Computed values

We ran r²SCAN+rVV10//rev-vdW-DF2 on the reaction W(CH3)5* → W(CH3)4* + CH3* on Si-terminated tetragonal WSi2(112) (remark: this method puts whole depositions too far uphill) and found that its reaction energy with each species adsorbed separately is -2.32 eV.

We ran LDA on r²SCAN+rVV10 geometries on a polar o-phase (Pca21) HfO2 (011) film with 8 layers of metal ions and vacuum on both sides (P ∥ c, 3 HCl(ads) per face, 37 Å² cell) (remark: not checked against measurements) and found that its relative energy of the parent bulk polymorph, referenced to bulk monoclinic P21/c is 48.6 meV per cation.